Calculations on SmOI [P4/nmm] with GGA-PBE (remark: 4f moments left out) yield a magnetization M of 0.0 μB per atom.